Q: What does r²SCAN+rVV10 shifted to the HSE06 gap give for orthorhombic Sn2Te3 (space group Pnma, #62)?
A: The refractive index in the long-wavelength limit is 4.85, the optical dielectric constant is 23.5, the n at 589 nm is 5.07, the birefringence Δn at long wavelengths is 0.691, the birefringence at 589 nm is 0.326 and the direct absorption onset at α = 1 μm⁻¹ is 0.64 eV.